formula & case & functional & remark & result \\
\hline
initially bare amorphous Al$_{2}$O$_{3}$ slab with 2.7 O/nm² removed and 2 Br added in place of each & 1.11 nm² slab cell & r²SCAN+rVV10 & a rebuilt layer, which a real surface needn't reach; one patch of a glass that a learned potential made & back-bond scission count per cell 1 \\
anatase TiO$_{2}$ & V$_\text{Ti}$, net magnetization 2 μB (q = 0), 1 μB (q = -1), metastable geometry for q = 0 & HSE06 & one charge is never the lowest (negative U); one vibration describes it poorly; from an extrapolated curve; such barriers missed their lab check, and real ones can be far lower & Marcus electron-capture barrier, q = 0 0.08 eV \\